Simulation summary

SrTaNO<sub>2</sub> [Pmc2<sub>1</sub>, orthorhombic] by PBEsol (remark: doubtful) → hole effective mass (harmonic mean over directions) 0.701 m0
Hf6RuRh [I4/mmm] by PBEsol → N(E) within ~0.2 eV of E<sub>F</sub> 1.010 states/eV per atom, Voigt–Reuss–Hill shear modulus 60.60 GPa, Young's modulus (Voigt–Reuss–Hill average) 158.9 GPa, C<sub>11</sub> 220.3 GPa, C<sub>12</sub> 109.6 GPa, C<sub>13</sub> 105.9 GPa
CdAuSb [P6<sub>3</sub>mc, hexagonal], keeping the MgAuSb lattice by MACE-MPA-0 (machine-learned potential) → compression modulus 73 GPa
RuCo4 [I4/m] by r2SCAN → magnetic moment per atom 1.69 μ_B/atom
Ba<sub>3</sub>AlO<sub>4</sub>F [I4/mcm, tetragonal], keeping the Sr<sub>3</sub>AlO<sub>4</sub>F lattice by HSE06+BSE → lowest direct exciton binding energy 0.633 eV, n<sub>BSE</sub>(589 nm) 2.008
MgMnRu<sub>4</sub>Ga<sub>2</sub> [P4/mmm, tetragonal], P4/mmm atomic arrangement with 67% mixed pairs by OFR2 → N(E) within ~0.4 eV of E<sub>F</sub> 0.812 states/eV per atom, spin polarisation in the vicinity of the Fermi level 10.71 %, largest atomic spin magnetic moment 2.578 Bohr magnetons
TaNbWMo [P4mm, tetragonal] by PBEsol → N(E) within ~0.4 eV of E<sub>F</sub> 0.711 states/eV per atom
NiAl<sub>3</sub> [Pmmm, orthorhombic], (001) biaxial strain, ε<sub>∥</sub> = +1.6%, ε<sub>⊥</sub> = 0 by r2SCAN (remark: without LO-TO splitting) → highest optical phonon frequency at Γ 393 1/cm
LiGa<sub>3</sub> [Pm-3m, cubic] by PBEsol → volume per atom 15.9 Å3/atom
PbCd2SeTe2 [P3m1], at 0.5 GPa by LC-ωPBE → theoretical min. direct gap 5.471 eV
Zr<sub>2</sub>HfPdSi<sub>4</sub> [Pm, monoclinic] by r2SCAN → volume per atom 17.2 Å3/atom
GaInPAs [Pmm2, orthorhombic] by GW (G0W0@HSE06) → theoretical band gap E<sub>g</sub> 1.34 eV
LaCoAs [I4<sub>1</sub>md, tetragonal], keeping the LaPtAs lattice by MACE-MPA-0 (machine-learned potential) → Voigt–Reuss–Hill shear modulus 33.17 GPa, Young's modulus (Voigt–Reuss–Hill average) 81.33 GPa, C<sub>11</sub> 90.79 GPa, C<sub>12</sub> 26.07 GPa, C<sub>13</sub> 26.64 GPa, C<sub>33</sub> 106.3 GPa
K<sub>7</sub>Li<sub>5</sub>Sb<sub>4</sub>O<sub>16</sub> [P2, monoclinic] by PBEsol (remark: doubtful) → hole effective mass (harmonic mean over directions) 4.726 m0
CuNbMo14 [Cmmm], at 2 GPa by MACE-MPA-0 (machine-learned potential) → volume per atom 15.6 Å3/atom
K<sub>2</sub>Au [P6/mmm, hexagonal], keeping the K<sub>2</sub>Cu lattice by HSE06 → N(E) within ~0.2 eV of E<sub>F</sub> 0.334 states/eV per atom, average electron speed at the Fermi level 7.617 10⁵ m/s, C<sub>11</sub> 4.69 GPa, C<sub>12</sub> 16.03 GPa, C<sub>13</sub> -1.16 GPa, C<sub>33</sub> 20.12 GPa
HgI [I4/mmm, tetragonal], pressure: 2 GPa by G0W0+BSE → n<sub>BSE</sub>(589 nm) 3.656
Nb<sub>2</sub>CN [P-3m1, trigonal] by r2SCAN → lattice parameter a 3.036 angstrom, c 16.43 angstrom, mass density 8.045 g/cm^3, average nearest-neighbour interatomic distance 2.199 angstrom
InAl<sub>2</sub> [P-3m1, trigonal], (0001) biaxial strain, ε<sub>∥</sub> = -3%, ε<sub>⊥</sub> = 0 by PET-MAD-S 1.6 (machine-learned potential) → E<sub>strain</sub> 18.06 meV atom⁻¹, mean biaxial stress (tension positive) -5.625 GPa
MgZnS<sub>2</sub> [R3m, rhombohedral] by PBEsol → volume per atom 20.8 Å3/atom
Mo<sub>2</sub>Co<sub>3</sub>Si Laves phase by HSE06 → formation energy 0.08 eV atom⁻¹
CaIrO3-type MgSiO<sub>3</sub> by PBEsol → m<sub>e</sub>* 0.38 m0
Mg<sub>2</sub>Hg<sub>2</sub>ZnTe<sub>5</sub> [I-4m2, tetragonal], +1% (001) biaxial strain by PBEsol → m<sub>e</sub>* 0.06 m0
KBiCl<sub>6</sub> [R-3m, rhombohedral] by r2SCAN → theoretical min. direct gap 0.836 eV